Simulation summary

Compound & Symmetry & Functional & Result \\
\hline
LaPtP & P6$_3$/mmc & DFT-PBEsol & bulk resistivity at room temperature 49.1 uOhm cm \\
MgPo & P6$_3$mc & DFT-HSE06 & net spin moment 0.00 μB/atom \\
LaAlSn$_2$ & Cmcm & DFT-r2SCAN & minimum eigenvalue of the electron-phonon resistivity tensor ρ$_e$-ph at 300 K 21.28 uOhm cm; electrical resistivity anisotropy ratio (max/min) 3.91; Ziman resistivity ρ$_e$-ph at T = 77 K (r²SCAN) 7.33 uOhm cm; temperature coefficient of resistivity (TCR) due to electron-phonon scattering at 300 K, calculated with r2SCAN 0.346 % per K; electron transport lifetime τ$_{tr}$ at 300 K (Drude model, r2SCAN) 5.1 fs; ħω_p (r²SCAN) 5.22 eV \\
K2Mg3SiP4 & C222 & DFT-HSE06 & volume per atom 24.5 Å³ per atom \\